With rVV10, we obtain for PbSiP$_{2}$ in R3m, no. 160 (P = 8 GPa) a volume per atom of 22.3 Å3/atom.
With PBE, we obtain for La$_{3}$AgGeS$_{7}$ in P6$_{3}$, no. 173 a volume per atom of 23.5 Å3/atom.
With PBE, we obtain for NbSiC2 in P63mc a volume per atom of 12.4 Å3/atom.
Calculations on CuMn4FeS8 in F-43m with MACE-MPA-0 (machine-learned potential) yield a volume per atom of 16.2 Å3/atom.
Calculations on ZrNbN$_{2}$ in P$\bar{6}$m2, no. 187 with PBE yield a volume per atom of 11.4 Å3/atom.
With GFN1-xTB (tight binding), we obtain for WMo3S6Se2 in Pm (-0.5% uniaxial strain along [010]) (remark: doubtful: it relaxed to a cell whose proportions differ from the given one's by over 8%) a volume per atom of 17.9 Å3/atom.
Calculations on GeSc2Se2Te2 in Imm2 with r2SCAN yield a volume per atom of 26.5 Å3/atom.
With GFN1-xTB (tight binding), we obtain for ZrTi4N5 in I4/m (-1% biaxial strain in the (001) plane) a volume per atom of 9.2 Å3/atom.